{"formula": "Ta10Nb3", "sg": "P-1", "xc": "DFT (PBEsol)", "remark": "without LO-TO splitting", "highest optical phonon frequency at Γ [cm⁻¹]": 189}
{"formula": "ScRh₆Ga₅", "sg": "Cmmm, orthorhombic", "xc": "PET-OMat-S (machine-learned potential)", "remark": "without LO-TO splitting", "highest optical phonon frequency at Γ [cm⁻¹]": 279}